Calculated properties

| Compound | Space group | Case | Method | Remark | Result |
|---|---|---|---|---|---|
| clean monoclinic ZrO2(-111) substrate after BH3 adsorption | - | coverage 0.75 per nm², intact | rev-vdW-DF2//r2SCAN+rVV10 | not checked against measurements | adsorption energy (against half a free B2H6 molecule) -1.18 eV |
| amorphous Ga-Zn oxide (Ga:Zn = 1:1) | - | O atom (neighbours Ga at 1.75 Å (which has 3 O), Ga at 1.78 Å (4 O); 3.68 Å from the defect) at an O vacancy holding one H (charge 0; as H on metal; the missing O was bonded to 2 Ga and 2 Zn; nearest metals Zn at 1.9 Å, Ga at 2.1 Å, Ga at 2.1 Å, Zn at 2.3 Å and Zn at 3.2 Å) | HSE06 on r2SCAN geometries | not checked against measurements; a learned potential made the glass; this form is never the stable one in HSE06 | isotropic ¹⁷O hyperfine coupling -15.4 MHz; principal ¹⁷O hyperfine value (smallest in size) 10.3 MHz; principal ¹⁷O hyperfine value (middle in size) 11.0 MHz; principal ¹⁷O hyperfine value (largest in size) -67.4 MHz |
| gaseous BClI2 | - | name: chlorodiiodoborane | r2SCAN-D4//ωB97X-D3(BJ) | not checked against measurements | adiabatic ionization energy (the cation is rearranged) 9.16 eV; vertical electron affinity 0.76 eV; adiabatic electron affinity 1.24 eV; anion vertical detachment energy 2.06 eV |
| dissociation of Al(CH3CH(CH2)CH3)3Cl* into Al(CH3CH(CH2)CH3)2Cl* and CH3CH(CH2)CH3* on Al/Co-terminated CoAl(110) | - | - | harmonic transition-state theory on r2SCAN+rVV10//rev-vdW-DF2 | the same calculation in rev-vdW-DF2 missed its lab check on barriers; an earlier saddle may be higher; the slab's lower magnetic state isn't used | log10 of the forward rate constant in s⁻¹ (200 °C) 7.8; log10 of the forward rate constant in s⁻¹ (300 °C) 8.7; log10 of the forward rate constant in s⁻¹ (400 °C) 9.3; log10 of the backward rate constant in s⁻¹ (300 °C, per site at unit coverages) -2.6 |
| Ge (Fd-3m) doped with 0.781 at.% substitutional Sb (3.4×10²⁰ cm⁻³) | - | periodic array of neutral dopants, at the undoped r2SCAN lattice, no spin-orbit coupling, conduction band edge taken at L | HSE06 on r2SCAN geometries | not checked against measurements; the sampled k-points may miss some valleys | Fermi level above the conduction band edge 0.293 eV |
| ligand substitution [Au(H2O)2]⁺ + C6H4N3⁻ → [Au(C6H4N3)(H2O)] + H2O in aqueous solution | - | ligand, in any protonation state: benzotriazole | PBE0-D3(BJ)/SMD//B3LYP-D4 with 12 explicit outer waters | the same calculation in ωB97M-V/SMD missed its lab check; the method's mean absolute error on like measurements is 2.2 log units | log10 of the binding constant at 25 °C 14.1 |
| wurtzite AlN | P63mc | Au on Al's site, charge +1, 3 unpaired electrons, no free-carrier scattering, 1e20 defects/cm³, averaged over directions | PBEsol (partly with r2SCAN force constants) + T-matrix and Boltzmann transport | the same calculation in r2SCAN missed its lab check on dopants that give free carriers; the defect's scattering is probably a little low; leaves out scattering by the defect's spin or reorientation; from a small supercell, whose images affect the defect strongly | lattice thermal conductivity at 300 K (with only the defect's force-constant change) 160 W/(m K) |
| am-InGaZnO4 | - | O atom (neighbours Ga at 1.86 Å (which has 5 O), Zn at 1.97 Å (4 O), Zn at 2.14 Å (5 O), In at 2.20 Å (5 O)), defect-free, quenched sample 6 | LAK ΔSCF on r2SCAN geometries | not checked against measurements; a learned potential made the glass | core-level O 1s binding-energy shift (relative to its element's mean in the defect-free film) 0.05 eV |